Computed values

[HSE06 ΔSCF on r²SCAN geometries] amorphous gallium-zinc oxide (2:1 Ga:Zn), hydroxyl's O at interstitial H (charge -1; with two electrons trapped on metals) (remark: a learned potential made the glass; without the cell's charged background, about 0.2 eV higher per unit of positive charge; some sites may ionize in a larger cell; some sites aren't minima in HSE06; most sites include a lasting rearrangement of the glass): O 1s core-level shift (CLS) averaged over 34 sites and referenced to the mean O binding energy in the defect-free film = 0.92 eV, O 1s core-level binding energy shift relative to the O average in the defect-free film (minimum over 34 sites) = -0.20 eV, O 1s chemical shift with respect to the average O 1s binding energy in the defect-free film, highest of 34 sites = 1.88 eV, O 1s XPS binding-energy shift from the element's average in the defect-free film (mean over the 9 sites 2-fold coordinated by Ga) = 1.12 eV, mean core-level binding-energy shift ΔEB of O 1s (7 sites bonded to 1 Ga and 1 Zn, zero at the O average of the defect-free film) = 0.75 eV, mean core-level binding-energy shift ΔEB of O 1s (10 sites bonded to 1 Ga and 2 Zn, zero at the O average of the defect-free film) = 1.13 eV
[PBEsol ΔSCF on r²SCAN geometries] cubic Y₂O₃, (Hf_Y–Ca_Y) defect complex, charge 0, on the Y site with 6 O at 2.25 to 2.33 Å and the Y site with 6 O at 2.28 Å, atom: O with 1 Hf at 2.05 Å, 2 Y at 2.28 to 2.37 Å and 1 Ca at 2.46 Å, 2.1 Å from the defect (remark: such values missed their lab check): O 1s core-level binding energy shift from the defect-free crystal = 0.14 eV
[HSE06 ΔSCF on r²SCAN geometries] amorphous indium-gallium oxide (1:2 In:Ga), O atom (neighbours Ga at 1.87 Å (which has 5 O), Ga at 2.10 Å (5 O), In at 2.14 Å (6 O), In at 2.26 Å (5 O); 2.49 Å from the defect) at an O vacancy with one H 2.3 Å away (charge -1; as H on metal; the missing O was bonded to 1 In and 3 Ga; the metals nearest to the vacant site are Ga at 1.6 Å, Ga at 1.7 Å, Ga at 2.3 Å, In at 2.7 Å and Ga at 3.3 Å) (remark: not checked against measurements; a learned potential made the glass; metals trap two of the electrons, and in HSE06 such forms are almost never as stable as charge +1; without the cell's charged background, about 0.2 eV higher per unit of positive charge): ΔBE(O 1s) relative to the O mean in the defect-free film = -0.98 eV
[r²SCAN ΔSCF on HSE06 geometries] amorphous Al₂O₃/amorphous InGaZnO₄ heterostructure, O atom (bonded to 1 Ga at 1.81 Å, 1 In at 2.06 Å and 1 Zn at 2.08 Å; 4.4 Å from the defect's centre; 4.9 Å into the amorphous InGaZnO4 from the interface) at a Ga vacancy with added 2 H (charge +1; 2.0 Å into the amorphous InGaZnO4 from the interface) in a stack (remark: atoms' shifts narrowly missed their lab check; one small model of the interface; includes a wider rearrangement of the stack): O 1s chemical shift relative to the same atom in the absence of the defect = 0.20 eV
[HSE06 ΔSCF on r²SCAN geometries] In-Ga-Zn oxide (amorphous, 2:1:2 metal atomic ratio), O atom (of a hydroxyl; neighbours In at 2.16 Å (which has 5 O), In at 2.22 Å (5 O), Zn at 2.33 Å (5 O); H at 0.981 Å; 0.98 Å from the defect) at two interstitial H from a split H2 (charge 0; as one H on metal and a hydroxyl; the metals nearest to either H are Zn at 1.6 Å, In at 2.7 Å, In at 2.8 Å, Zn at 2.8 Å and In at 3.1 Å) (remark: a learned potential made the glass): ΔBE(O 1s) relative to the O mean in the defect-free film = 1.34 eV
[HSE06 ΔSCF on r²SCAN geometries] amorphous gallium-zinc oxide (5:1 Ga:Zn), O atom (of a hydroxyl; neighbours Ga at 1.87 Å (which has 4 O), Ga at 1.91 Å (4 O); H at 0.988 Å; 0.99 Å from the defect) at two interstitial H from a split H2 (charge 0; as one H on metal and a hydroxyl; the metals nearest to either H are Ga at 1.6 Å, Ga at 2.4 Å, Ga at 2.5 Å, Zn at 2.8 Å and Ga at 3.0 Å) (remark: a learned potential made the glass): ΔBE(O 1s) relative to the O mean in the defect-free film = 1.81 eV
[PBEsol ΔSCF on r²SCAN+rVV10 geometries] (0001) face of wurtzite-structure ZnO after hydroxylation, carrying 5.6 OH bridges per nm², O atom (bonded to C; accepting an H bond from O) of intact adsorbed acetylacetone (enol), adsorbate coverage of 0.92 per nm² (remark: not checked against measurements; the slab has an unscreened polarization field; at best metastable, as a reacted form is lower; a bond of the surface opens): O 1s core-electron binding energy (CEBE) shift referenced to O attached to C in an isolated Hacac molecule = -2.62 eV
[HSE06 ΔSCF] HfSiO₄ film on the Si(001) substrate, O atom (bonded to 1 Si at 1.62 Å and 1 Hf at 1.94 Å with an angle of 178°; 2.1 Å from the defect's centre; 0.5 Å into the amorphous HfSiO4 from the interface) at an O vacancy (charge 0; 0.4 Å into the amorphous HfSiO4 from the interface) in a stack (remark: atoms' shifts narrowly missed their lab check; one small model of the interface): O 1s core-electron binding energy shift (ΔCEBE), zeroed at the interior average of the amorphous HfSiO₄ film without the defect = -0.65 eV
[r²SCAN ΔSCF] amorphous indium-zinc oxide (5:1 In:Zn), O atom (neighbours In at 2.15 Å (which has 5 O), In at 2.24 Å (6 O), In at 2.37 Å (4 O), In at 2.45 Å (6 O); 3.46 Å from the defect) at an O vacancy holding one H (charge -1; as H on metal; the missing O was bonded to 3 In; nearest metals In at 1.7 Å, In at 1.9 Å, In at 2.3 Å, Zn at 3.0 Å and In at 3.8 Å) (remark: not checked against measurements; a learned potential made the glass; it may ionize in a larger cell; metals trap two of the electrons, and in HSE06 such forms are almost never as stable as charge +1; without the cell's charged background, about 0.2 eV higher per unit of positive charge): ΔBE(O 1s) relative to the O mean in the defect-free film = -0.34 eV
[HSE06 ΔSCF] orthorhombic Hf0.5Zr0.5O2(100) on amorphous Al2O3, O atom (bonded to 1 Al at 1.77 Å, 1 Hf at 2.10 Å and 1 Zr at 2.10 Å; 4.8 Å from the defect's centre; 0.1 Å into the orthorhombic Hf0.5Zr0.5O2 from the interface) at interstitial O (charge -2; 3.4 Å into the amorphous Al2O3 from the interface) in a stack (remark: atoms' shifts narrowly missed their lab check; one small model of the interface; the alloy is an ordered stand-in; includes a wider rearrangement of the stack; a lower structure may be missing): O 1s chemical shift relative to the same atom in the absence of the defect = -0.36 eV
[HSE06 ΔSCF on r²SCAN geometries] In-Ga-Zn oxide (amorphous, 1:2:1 metal atomic ratio), O atom (neighbours Ga at 1.85 Å (which has 4 O), In at 2.01 Å (5 O), In at 2.09 Å (5 O)), non-defective cell, melt-quench realization 5 (remark: not checked against measurements; a learned potential made the glass): ΔBE(O 1s) relative to the O mean in the defect-free film = -0.63 eV
[r²SCAN ΔSCF on HSE06 geometries] Al2O3 on GaN(0001), O atom (bonded to 2 Al at 1.85 to 1.90 Å and 1 Ga at 1.92 Å; 4.5 Å from the defect's centre; 0.8 Å into the amorphous Al2O3 from the interface at the Ga face (0001) of GaN) at an N vacancy (charge +1; 1.5 Å into the GaN from the interface at the Ga face (0001) of GaN) in a stack (remark: atoms' shifts narrowly missed their lab check; one small model of the interface; the glass has partly ordered; includes a wider rearrangement of the stack; atoms move off their sites): O 1s core-electron binding energy shift (ΔCEBE), zeroed at the interior average of the amorphous Al₂O₃ film without the defect = -0.93 eV
[r²SCAN ΔSCF] amorphous In-Ga-Zn oxide (In:Ga:Zn = 4:1:1), O atom (neighbours Ga at 1.88 Å (which has 4 O), Ga at 1.96 Å (4 O), Zn at 2.15 Å (3 O), In at 2.16 Å (5 O); 2.33 Å from the defect) at an O vacancy (charge 0; the missing O was bonded to 2 In, 1 Ga and 1 Zn; nearest metals Zn at 1.7 Å, Ga at 2.0 Å, In at 2.4 Å, In at 2.6 Å and Ga at 3.2 Å) (remark: not checked against measurements; a learned potential made the glass): ΔBE(O 1s) relative to the O mean in the defect-free film = 1.24 eV
[HSE06 ΔSCF on r²SCAN geometries] monoclinic ZrO2 (space group P21/c), Mg on Zr's site next to Si on Zr's site, charge -2, atom: O with 1 Si at 1.64 Å, 1 Mg at 2.01 Å and 1 Zr at 2.07 Å, 1.6 Å from the defect (remark: such values missed their lab check): O 1s BE shift referenced to the same crystallographic site in the pristine host = 0.33 eV, O 1s BE shift referenced to the mean over O sites in the pristine host = 0.08 eV
[PBEsol ΔSCF on r²SCAN geometries] alpha-Al₂O₃, (Oᵢ–Hf_Al) defect complex, charge +1, atom: O with 1 O at 1.43 Å, 1 Al at 1.73 Å and 1 Hf at 2.25 Å, part of the defect (remark: such values missed their lab check): O 1s core-level binding energy shift from the defect-free crystal = 1.92 eV
[r²SCAN ΔSCF on HSE06 geometries] Si(001)–SiO₂ interface model 3, O atom (bonded to 2 Si at 1.65 to 1.68 Å with an angle of 129°; 4.0 Å from the defect's centre; 0.1 Å into the Si from the interface) at a Si vacancy (charge -2; 3.4 Å into the Si from the interface) in a stack (remark: atoms' shifts narrowly missed their lab check; one small model of the interface; includes this model's interface dipole): O 1s core-electron binding energy shift (ΔCEBE), zeroed at the interior average of the amorphous SiO₂ film without the defect = -2.39 eV